| compound | space group | system | method | remark | result |
|---|---|---|---|---|---|
| BaAu2Zn3 (001) | C2/m | - | DFT (r2SCAN) | - | work function 2.00 eV |
| InSnTe2 | R-3m | - | r²SCAN+rVV10 | - | average volume per atom 30.6 Å3/atom |
| HfZrN (011) | Pmn21 | - | RPBE | - | non-dissociative N2 adsorption energy with the RPBE functional -1.72 eV |
| Pb2Mn3O8 | C2/m | scheme: MBD-FI, parts: layers | HSE06+MBD-FI (on r²SCAN+rVV10's structures) | - | E_exf (HSE06+MBD-FI) 20.93 meV/Å^2 |
| Co28Al | I-43m | - | DFT (r2SCAN) | - | magnetization M 1.73 μB/atom |
| GdBiCr2O8 | I-4m2 | - | hybrid DFT (HSE06) | - | computed E_gap 1.19 eV |
| Dy5Bi4Te | I4/m | - | r²SCAN+rVV10 | 4f moments left out | magnetization M 0.00 μB/atom |
| Hg5Se4S | R3m | - | r²SCAN+rVV10 | - | average volume per atom 28.3 Å3/atom |
| Ga4Al4SnSb6Te | F-43m | no spin | r²SCAN+rVV10 | - | computed minimum direct energy gap 0.29 eV |
| orthorhombic silicon diarsenide | - | - | r²SCAN+rVV10 | - | shear modulus 18 GPa; Young's modulus E 43 GPa |
| Rb16Li7AgAl8H48 | C2/m | - | r²SCANh | - | ΔHf -0.34 eV/atom |
| Co15AgB16 | Cm | - | DFT (r2SCAN) | - | average volume per atom 7.8 Å3/atom |